Simulation summary

When PbCdS2 [R-3m] is calculated with DFT (r2SCAN), the average QTAIM atomic volume of Pb is 23.7 Å³, the average QTAIM atomic volume of Cd is 17.3 Å³ and the average QTAIM atomic volume of S is 26.1 Å³. We ran DFT (r2SCAN) on Bi$_{2}$FrF$_{7}$ [Cmmm] and found that its average QTAIM atomic volume of Fr is 41.1 Å³, its average QTAIM atomic volume of Bi is 16.9 Å³ and its average QTAIM atomic volume of F is 17.0 Å³. When filled skutterudite Os$_{4}$PrP$_{12}$ is calculated with DFT (r2SCAN), the average QTAIM atomic volume of Pr is 18.1 Å³, the average QTAIM atomic volume of Os is 16.5 Å³ and the average QTAIM atomic volume of P is 15.2 Å³. We ran DFT (r2SCAN) on RuPt4 [I4/m] and found that its average QTAIM atomic volume of Ru is 13.1 Å³ and its average QTAIM atomic volume of Pt is 15.4 Å³. We ran r²SCAN+rVV10 on SnHPO$_{4}$ [P2$_{1}$/c] and found that its average QTAIM atomic volume of Sn is 22.9 Å³, its average QTAIM atomic volume of H is 1.3 Å³, its average QTAIM atomic volume of P is 2.8 Å³ and its average QTAIM atomic volume of O is 15.2 Å³. When CoTiY [P4/nmm] is calculated with DFT (r2SCAN), the average QTAIM atomic volume of Y is 18.0 Å³, the average QTAIM atomic volume of Ti is 12.1 Å³ and the average QTAIM atomic volume of Co is 26.5 Å³. We ran DFT (r2SCAN) on BaNi4In6 [I-42m] and found that its average QTAIM atomic volume of Ba is 24.6 Å³, its average QTAIM atomic volume of Ni is 15.4 Å³ and its average QTAIM atomic volume of In is 22.8 Å³. When AuSc$_{4}$PSe$_{2}$ [P2/m] is calculated with DFT (r2SCAN), the average QTAIM atomic volume of Sc is 11.2 Å³, the average QTAIM atomic volume of Au is 31.4 Å³, the average QTAIM atomic volume of P is 28.2 Å³ and the average QTAIM atomic volume of Se is 29.3 Å³. We ran r²SCAN+rVV10 on Cs$_{5}$Sb$_{8}$ [P2$_{1}$/c] and found that its average QTAIM atomic volume of Cs is 41.4 Å³ and its average QTAIM atomic volume of Sb is 45.3 Å³. We ran DFT (r2SCAN) on SnRhCuS$_{4}$ [Imma] and found that its average QTAIM atomic volume of Cu is 14.7 Å³, its average QTAIM atomic volume of Rh is 14.1 Å³, its average QTAIM atomic volume of Sn is 14.3 Å³ and its average QTAIM atomic volume of S is 21.9 Å³. We ran DFT (r2SCAN) on SrCuCrSe3 [Cmcm] and found that its average QTAIM atomic volume of Sr is 18.7 Å³, its average QTAIM atomic volume of Cu is 13.0 Å³, its average QTAIM atomic volume of Cr is 11.4 Å³ and its average QTAIM atomic volume of Se is 28.3 Å³. We ran DFT (r2SCAN) on Ir$_{5}$NiCr$_{6}$ [Immm] and found that its average QTAIM atomic volume of Cr is 9.7 Å³, its average QTAIM atomic volume of Ni is 12.1 Å³ and its average QTAIM atomic volume of Ir is 17.9 Å³. When PuLaBr$_{5}$ [P2$_{1}$/m] is calculated with r²SCAN+rVV10, the average QTAIM atomic volume of La is 22.3 Å³, the average QTAIM atomic volume of Pu is 23.3 Å³ and the average QTAIM atomic volume of Br is 34.7 Å³. When C$_{3}$H$_{8}$NaO$_{6}$P [P2$_{1}$/c] is calculated with r²SCAN+rVV10, the average QTAIM atomic volume of Na is 8.1 Å³, the average QTAIM atomic volume of H is 4.4 Å³, the average QTAIM atomic volume of C is 7.3 Å³, the average QTAIM atomic volume of P is 4.6 Å³ and the average QTAIM atomic volume of O is 16.9 Å³. We ran DFT (r2SCAN) on PtCoBa$_{2}$N [P4/mmm] and found that its average QTAIM atomic volume of Ba is 24.7 Å³, its average QTAIM atomic volume of Co is 18.0 Å³, its average QTAIM atomic volume of Pt is 33.4 Å³ and its average QTAIM atomic volume of N is 14.2 Å³. We ran r²SCAN+rVV10 on PdHoLaTe$_{3}$ [P2$_{1}$/m] and found that its average QTAIM atomic volume of La is 23.2 Å³, its average QTAIM atomic volume of Ho is 16.7 Å³, its average QTAIM atomic volume of Pd is 20.8 Å³ and its average QTAIM atomic volume of Te is 37.4 Å³. When GdKCs$_{2}$Br$_{6}$ [Fm$\bar{3}$m] is calculated with r²SCAN+rVV10, the average QTAIM atomic volume of Cs is 44.9 Å³, the average QTAIM atomic volume of K is 19.1 Å³, the average QTAIM atomic volume of Gd is 16.5 Å³ and the average QTAIM atomic volume of Br is 44.8 Å³. We ran DFT (r2SCAN) on Ti3MnRh2Al3 [P-62m] and found that its average QTAIM atomic volume of Ti is 10.5 Å³, its average QTAIM atomic volume of Mn is 18.9 Å³, its average QTAIM atomic volume of Rh is 24.9 Å³ and its average QTAIM atomic volume of Al is 10.3 Å³. We ran DFT (r2SCAN) on PtMnBi$_{2}$O$_{8}$ [Cmmm] and found that its average QTAIM atomic volume of Bi is 14.2 Å³, its average QTAIM atomic volume of Mn is 7.7 Å³, its average QTAIM atomic volume of Pt is 13.4 Å³ and its average QTAIM atomic volume of O is 12.5 Å³. When PtCa$_{2}$Sb [P2$_{1}$/m] is calculated with r²SCAN+rVV10, the average QTAIM atomic volume of Ca is 14.7 Å³, the average QTAIM atomic volume of Pt is 36.0 Å³ and the average QTAIM atomic volume of Sb is 38.2 Å³. We ran DFT (r2SCAN) on Pt$_{2}$FeHf$_{6}$ [Amm2] and found that its average QTAIM atomic volume of Hf is 16.2 Å³, its average QTAIM atomic volume of Fe is 19.8 Å³ and its average QTAIM atomic volume of Pt is 27.1 Å³. We ran DFT (r2SCAN) on Ga$_{6}$HfSc$_{2}$ [P6/mmm] and found that its average QTAIM atomic volume of Sc is 11.9 Å³, its average QTAIM atomic volume of Hf is 15.8 Å³ and its average QTAIM atomic volume of Ga is 19.3 Å³. When Sc$_{6}$CP$_{2}$ [P2$_{1}$/c] is calculated with DFT (r2SCAN), the average QTAIM atomic volume of Sc is 15.1 Å³, the average QTAIM atomic volume of C is 18.1 Å³ and the average QTAIM atomic volume of P is 29.6 Å³. When V$_{2}$CeSrO$_{8}$ [I$\bar{4}$m2] is calculated with DFT (r2SCAN), the average QTAIM atomic volume of Sr is 15.2 Å³, the average QTAIM atomic volume of Ce is 15.5 Å³, the average QTAIM atomic volume of V is 7.6 Å³ and the average QTAIM atomic volume of O is 15.9 Å³.